At the hybrid DFT (HSE06) level, Pb2Sn6Se5S3 (space group Cm, monoclinic) (remark: doubtful: it includes the strain energy of another functional's geometry) shows an energy of mixing from PbSn3S4 and PbSn3Se4 in the Pm structure of 6.335 meV/atom.